Calculated properties

α-quartz SiO2(0001) with 9.7 geminal silanols per nm², surface O atom (bonded to Si, and to Sn of the adsorbate; accepting an H bond from O; 0.1 Å above the adsorbate-free surface's top heavy atom) beside reacted Sn(NMe2)4 (turned into C8H26N4Sn (with H2 from the slab, on O)), coverage 0.70 per nm²
functional: r2SCAN+rVV10
remark: other products may be lower
d(O–Si): 1.61 Å
distance from surface O to the bonded Sn atom of the adsorbate: 2.05 Å
H···A hydrogen-bond length (accepted from O): 1.76 Å